Compound, System, Theory, Remark, log10 of the elementary-step rate constant in s⁻¹ from the adsorbed state at T = 25 °C, log10 of the elementary-step rate constant in s⁻¹ from the adsorbed state at T = 250 °C
single-silanol-terminated (101) surface of α-cristobalite SiO2 with a hydroxyl density of 4.9 nm⁻², "etch step (*O)3Si(CH3) + H2O(g) → (*O)2Si(CH3)(OH) + *OH (H2O breaking the Si-O back bond), 1.63 nm² cell", transition-state theory on HSE06-D3(BJ)//r2SCAN+rVV10, r2SCAN+rVV10 missed its lab check on barriers, -23.6, -8.2